First-principles data

tantalum nitride Ta4N5 (space group I4/m) by r2SCAN -> shear modulus of elasticity 182 GPa, E 458 GPa
Sc2RuPt intermetallic (space group Fm-3m) by r2SCAN -> shear modulus of elasticity 69 GPa, E 181 GPa
platinum titanium vanadium oxide PtTi16V7O40 (space group P-1) by r2SCAN+U -> shear modulus of elasticity 81 GPa, E 212 GPa
PtTl intermetallic (space group P6/mmm) by r2SCAN -> shear modulus of elasticity 39 GPa, E 105 GPa
barium copper titanium sulfide BaCu2TiS4 (space group P2_1/c) by r2SCAN+rVV10 -> shear modulus of elasticity 20 GPa, E 51 GPa
La4IrCu2Si3HCl (space group P3m1) by PBEsol -> shear modulus of elasticity 36 GPa, E 94 GPa
monoclinic alite (tricalcium silicate) (space group Cm) by r2SCAN -> shear modulus of elasticity 52 GPa, E 129 GPa [experiment: Ca3SiO5 (phase not stated): Young's modulus 135 GPa]
thallium tantalum fluoride TlTaF8 (space group P-1) by r2SCAN -> shear modulus of elasticity 6 GPa, E 16 GPa